amorphous In-Zn-O with In:Zn = 1:2, O atom (bonded to 1 In and 3 Zn; 3.16 Å from the defect) at an O vacancy (charge +2; the missing O was bonded to 1 In and 3 Zn; nearest metals Zn at 2.5 Å, In at 2.8 Å, Zn at 2.9 Å, Zn at 3.0 Å and Zn at 3.1 Å) / DFT (r2SCAN) (remark: not checked against measurements; a learned potential made the glass; without the cell's charged background, about 0.2 eV higher per unit of positive charge; with the core hole its sign may differ) / initial-state oxygen 1s core-electron binding energy minus its mean value in the film without defects: 0.46 eV / O 1s binding energy shift without final-state effects, relative to the same atom in the absence of the defect: 0.26 eV
amorphous InGaZnO4 (cooled at 3 K/ps), O atom (bonded to 1 In, 1 Ga and 1 Zn; 3.43 Å from the defect) at an O vacancy (charge +2; the missing O was bonded to 1 In and 1 Ga; nearest metals In at 2.3 Å, Zn at 2.9 Å, Ga at 3.1 Å, In at 3.2 Å and In at 3.3 Å) / DFT (r2SCAN) (remark: not checked against measurements; a learned potential made the glass; includes a lasting rearrangement of the glass; without the cell's charged background, about 0.2 eV higher per unit of positive charge; with the core hole its sign may differ) / initial-state oxygen 1s core-electron binding energy minus its mean value in the film without defects: 0.04 eV / O 1s binding energy shift without final-state effects, relative to the same atom in the absence of the defect: 0.08 eV
amorphous Ga-Zn-O with Ga:Zn = 1:2, O atom (bonded to 1 Ga and 3 Zn; 3.24 Å from the defect) at interstitial H (charge -1; as a hydroxyl; nearest metals Ga at 2.3 Å, Zn at 2.4 Å, Ga at 2.6 Å, Ga at 2.7 Å and Zn at 2.8 Å) / DFT (r2SCAN) (remark: not checked against measurements; a learned potential made the glass; it may ionize in a larger cell; metals trap two of the electrons, and in HSE06 such forms are almost never as stable as charge +1; without the cell's charged background, about 0.2 eV higher per unit of positive charge; with the core hole its sign may differ) / initial-state oxygen 1s core-electron binding energy minus its mean value in the film without defects: 0.22 eV / O 1s binding energy shift without final-state effects, relative to the same atom in the absence of the defect: 0.00 eV
amorphous In-Ga-O with In:Ga = 1:1, O atom (bonded to 1 In and 2 Ga; 3.71 Å from the defect) at interstitial H (charge +1; as a hydroxyl; nearest metals Ga at 2.5 Å, In at 2.6 Å, In at 2.9 Å, Ga at 3.1 Å and Ga at 3.2 Å) / DFT (r2SCAN) (remark: not checked against measurements; a learned potential made the glass; without the cell's charged background, about 0.2 eV higher per unit of positive charge; with the core hole its sign may differ) / initial-state oxygen 1s core-electron binding energy minus its mean value in the film without defects: -0.03 eV / O 1s binding energy shift without final-state effects, relative to the same atom in the absence of the defect: 0.14 eV